Computed values

ScTeSe (P1, No. 1) / AM05 (remark: doubtful: it includes the strain energy of another functional's geometry) / energy of mixing ΔE_mix (reference states: ScTe2 and ScSe2, both in space group Immm) 24.40 meV atom⁻¹